Calculated properties

crystal  space group  functional  result
CdZn3S4  P-43m  PBEsol+D3(BJ)  mean atomic volume 20.0 Å³/atom
ScTeSe  Cm  DFT-PBEsol  bulk modulus K 62 GPa